{"formula": "ScNbO4", "sg": "C2/m", "case": "Sc migration by the vacancy mechanism, charge: 3, path: the easiest", "xc": "HSE06 on a learned potential's paths", "migration barrier [eV]": 1.83}
{"formula": "BaS", "case": "S migration by the vacancy mechanism, rock-salt, charge +2", "xc": "r²SCAN", "remark": "not checked against measurements", "migration barrier (one hop, over the shortest distance, 4.54 Å) [eV]": 1.52}
{"formula": "tetragonal O₂Zr", "case": "oxygen-vacancy-assisted migration of oxygen-site fluorine, singly positive", "xc": "r²SCAN", "remark": "At the highest saddle the closed shell isn't the lowest electronic state", "migration barrier (within the (0 0 1) plane) [eV]": 1.78, "top of the highest hop in which the guest moves [eV]": 1.78, "upper bound on the migration barrier (in all three dimensions) [eV]": 2.17}
{"formula": "SiC", "case": "Bi migration by the vacancy mechanism, 4H, on Si's site, paired with a vacancy of Si, charge -2, unpaired electrons: 1", "xc": "RPA+ on HSE06's orbitals", "remark": "The program warned of gap_may_close and lost_moment; this method missed its lab check", "migration barrier (within the (0 0 1) plane) [eV]": 3.43}
{"formula": "wurtzite OZn", "case": "interstitial sodium diffusion, singly positive", "xc": "r²SCAN", "migration barrier (within the (0 0 1) plane) [eV]": 0.94, "upper bound on the migration barrier (in all three dimensions) [eV]": 1.05}
{"formula": "ZnTe", "sg": "F-43m", "case": "Ge migration by the interstitial mechanism, zinc-blende, charge 0", "xc": "HSE06", "remark": "The lowest form's or the saddle's largest moves, in the smaller cell and then in HSE06, add up to over 0.8 Å, so HSE06's value is less sure", "migration barrier (in all three dimensions) [eV]": 0.46}
{"formula": "zinc-blende BN", "case": "boron-vacancy-assisted migration of boron-site silicon, doubly negative", "xc": "RPA+ on HSE06's orbitals", "remark": "this method missed its lab check", "migration barrier (in all three dimensions) [eV]": 3.91}
{"formula": "MoS2", "case": "Si migration by the interstitial mechanism, bulk 2H, charge 0", "xc": "RPA+ on HSE06's orbitals", "remark": "HSE06's gap at that k-point is only 0.21 eV in one structure, and the RPA is unsure at small gaps; The program warned of excitonic_instability and gap_may_close; this method missed its lab check", "migration barrier (within the (0 0 1) plane) [eV]": 0.80}
{"formula": "zinc-blende SeZn", "case": "interstitial indium diffusion, triply positive", "xc": "r²SCAN", "remark": "this method missed its lab check", "migration barrier (in all three dimensions) [eV]": 1.70}
{"formula": "rhombohedral LiO₃Ta", "case": "interstitial boron diffusion, triply positive", "xc": "HSE06", "remark": "this method missed its lab check", "migration barrier (along [1 2 -1]) [eV]": 1.21}
{"formula": "wurtzite GaN", "case": "interstitial phosphorus diffusion, singly negative", "xc": "HSE06", "remark": "In r2SCAN a form with the displaced host atom further from the guest, or the host further rearranged, lies up to 0.5 eV below the lowest compact form", "migration barrier (within the (0 0 1) plane) [eV]": 1.66}
{"formula": "bixbyite In₂O₃", "case": "interstitial fluorine diffusion, singly negative", "xc": "RPA+ on HSE06's orbitals", "remark": "this method missed its lab check", "migration barrier (in all three dimensions) [eV]": 1.80}
{"formula": "cubic ordered BaZr₀.₅Ti₀.₅O₃", "sg": "No. 225", "case": "migration of the oxygen vacancy, ion charge: -2, path: the easiest", "xc": "r2SCAN on a learned potential's paths", "migration barrier [eV]": 0.69}
{"formula": "rock-salt FK", "case": "migration of the fluorine vacancy, singly positive", "xc": "CCSD(T) embedded in RPA+", "migration barrier (one hop, over the shortest distance, 3.76 Å) [eV]": 0.73}
{"formula": "ordered zinc-blende In₀.₅Ga₀.₅As", "case": "interstitial iron diffusion, singly positive, unpaired electrons: 3", "xc": "RPA+ on r2SCAN's orbitals", "remark": "The search reached its limit of time before it had tried every likely hop, so a lower path is likelier than usual", "migration barrier (within the (0 0 1) plane) [eV]": 0.36}
{"formula": "TaN", "sg": "P-6m2", "case": "S migration by the vacancy mechanism, WC-type, on N's site, paired with a vacancy of N", "xc": "r²SCAN", "migration barrier (within the (0 0 1) plane) [eV]": 4.93, "top of the highest hop in which the guest moves [eV]": 4.68, "upper bound on the migration barrier (in all three dimensions) [eV]": 7.99}